DFT results

crystal; symmetry; functional; remark; energy of mixing ΔE_mix (reference states: Co₃Ni and Co₃Pd, both in space group P-6m2) [meV atom⁻¹]
PdNiCo₆; Pmm2; HSE06; doubtful: it includes the strain energy of another functional's geometry; -22.87